At the HSE06 level, a pair made of yttrium replacing hafnium and hydrogen in an interstitial position in hafnium orthosilicate (I4₁/amd, no. 141) (lowest-energy configuration for each charge state) (remark: not checked against measurements) shows a lowest principal value of the elastic dipole (positive if it expands the crystal) (charge 0) of 11.4 eV, a middle principal value of the elastic dipole (positive if it expands the crystal) (charge 0) of 14.4 eV and a highest principal value of the elastic dipole (positive if it expands the crystal) (charge 0) of 16.3 eV. According to HSE06, a pair made of gold at a substitutional site and iron in an interstitial position in silicon (lowest-energy configuration for each charge state) (remark: the spin is unsure) has a lowest principal value of the elastic dipole (positive if it expands the crystal) (charge 0) of -2.0 eV, a middle principal value of the elastic dipole (positive if it expands the crystal) (charge 0) of 7.5 eV and a highest principal value of the elastic dipole (positive if it expands the crystal) (charge 0) of 10.0 eV. At the r²SCAN level, a pair made of selenium replacing arsenic and an arsenic monovacancy in gallium(III) arsenide (ground-state configuration along the migration path) (remark: a rival form or path lies close; this method missed its lab check) shows a lowest principal value of the elastic dipole (positive if it expands the crystal) (charge -2, Fermi level at the valence band top) of -11.1 eV, a middle principal value of the elastic dipole (positive if it expands the crystal) (charge -2, Fermi level at the valence band top) of 0.4 eV and a highest principal value of the elastic dipole (positive if it expands the crystal) (charge -2, Fermi level at the valence band top) of 1.4 eV. According to DD-r²SCAN, nickel in an interstitial position in monoclinic hafnium dioxide (P2₁/c, no. 14) (lowest-energy configuration for each charge state) (remark: not checked against measurements) has a lowest principal value of the elastic dipole (positive if it expands the crystal) (charge 0) of 3.6 eV, a middle principal value of the elastic dipole (positive if it expands the crystal) (charge 0) of 5.1 eV and a highest principal value of the elastic dipole (positive if it expands the crystal) (charge 0) of 13.7 eV.